Compound & Space group & Theory & States at the Fermi level [per eV per atom] \\
\hline
Mg2AgN & Cmcm, #63 & r2SCAN & 0.20 \\
CaAu3Zn2 & Cmcm & r2SCAN & 0.31 \\
Sc5RuZn4 & P4/mmm, #123 & r2SCAN & 0.63 \\
Ta5Ge3 & I4/mcm, #140 & r2SCAN & 0.38 \\
Nb2InC MAX phase & P63/mmc & r2SCAN & 0.42 \\
PrCu4Al8 & I4/mmm, #139 & r2SCAN & 0.24 \\
SrAgIn3 & Cmcm & r2SCAN & 0.36 \\
Mg5Au2Bi2 & Cmce & r2SCAN & 0.32 \\
Mg3ZrAu4 & P4/mmm & r2SCAN & 0.37 \\
NbGaGe & Cmcm, #63 & r2SCAN & 0.24 \\
Ba2Ir3InSn4 & P-4m2 & r2SCAN & 0.68 \\
CaIn4Ga2 & Cmmm, #65 & r2SCAN & 0.44 \\
Fe2PdPt4Cu & P4mm & r2SCAN & 0.72 \\
Pt2Si3 & Pnma, #62 & r2SCAN & 0.19 \\
VCrRh6 & P4/mmm & r2SCAN & 0.99 \\
Zr5GaSb3 & P63/mcm & r2SCAN & 0.38 \\
TiPd2Au3 & P2_1/m, #11 & r2SCAN & 0.45 \\
YIrSn & P-62m & r2SCAN & 0.67 \\
SrSb2 & P2_1/m, #11 & r²SCAN+rVV10 & 0.031 \\
BaCaGa2Si2 & P6_3/mmc, #194 & r2SCAN & 0.37 \\
TiTaCrRh & F-43m, #216 & r2SCAN & 0.28 \\
Zr2V3Fe & P6_3/mmc, #194 & r2SCAN & 0.81 \\
Sr2Au2Sb & C2/m & r²SCAN+rVV10 & 0.35 \\
NbRuIrPt & Pmmm, #47 & r2SCAN & 0.38 \\